DFT results

crystal; space group; theory; remark; highest-frequency Γ mode without LO–TO splitting [cm-1]
Ti2TaRh3; P4/mmm; MACE-MPA-0 (machine-learned potential); without LO-TO splitting; 246
tetragonal PtAl4Ge; P4/mmm, no. 123; PET-MAD-S 1.6 (machine-learned potential); without LO-TO splitting; 345
tetragonal Zr3S; I-4, no. 82; PBEsol; without LO-TO splitting; 304
BaSrCu2Si2; P-3m1; PBEsol; without LO-TO splitting; 296
monoclinic Sr2Pt2InSn3; Cm, no. 8; PET-MAD-S 1.6 (machine-learned potential); without LO-TO splitting; 156
tetragonal Hf4CuZn3; P4/mmm, no. 123; PBEsol; without LO-TO splitting; 174
tetragonal PtPd4Cu4; I4/mmm, no. 139; PBEsol; without LO-TO splitting; 218
monoclinic ordered AlP0.8Sb0.2; Cm, no. 8; PBEsol; without LO-TO splitting; 431
rhombohedral BaIrNiCu; R3m, no. 160; PBEsol; without LO-TO splitting; 245
monoclinic CaBiS2Cl; C2/m, no. 12; MACE-MPA-0 (machine-learned potential); without LO-TO splitting; 310
tetragonal Nb4Ir5Zn; P4/mmm, no. 123; MACE-MPA-0 (machine-learned potential); without LO-TO splitting; 206
tetragonal Sc5NiAg4; P4/mmm, no. 123; PET-OMat-S (machine-learned potential); without LO-TO splitting; 242